Calculated properties

DFT (r2SCAN) gives SrGeOS2 [P212121] a static dielectric constant κ of 9. DFT (r2SCAN) predicts that double perovskite Sr₂InTaO₆ has a static dielectric constant κ of 22. r2SCAN and r2SCAN+rVV10 predicts that the cesium gold sulfide CsAuS [Cmcm] has a static dielectric constant κ of 7. r2SCAN+U+rVV10 and HSE06 gives the cesium chromium chloride CsCrCl₃ [C2/c] a static dielectric constant κ of 6. r2SCAN+U and HSE06 predicts that SrFeSn(PO₄)₃ [R3̄] has a static dielectric constant κ of 10. r2SCAN and PBEsol+U gives the magnesium scandium chromium sulfide MgScCrS₄ [Imma] a static dielectric constant κ of 13. r2SCAN and r2SCAN+rVV10 gives intermetallic BaCaMgBi₂ [Cmc2₁] a static dielectric constant κ of 18. DFT (r2SCAN) predicts that the hafnium zirconium oxide HfZr₃O₈ [I4̄2m] has a static dielectric constant κ of 64. DFT (r2SCAN) gives the potassium zinc phosphide KZnP [P6₃/mmc] a static dielectric constant κ of 10. r2SCAN and r2SCAN+rVV10 predicts that Sr₆N₂Te₃ [I4/mmm] has a static dielectric constant κ of 15. DFT (r2SCAN) predicts that cubic antiperovskite Ca₃BiN has a static dielectric constant κ of 24. DFT (r2SCAN) gives Ag₂SiP₂ [I4̄2d] a static dielectric constant κ of 14.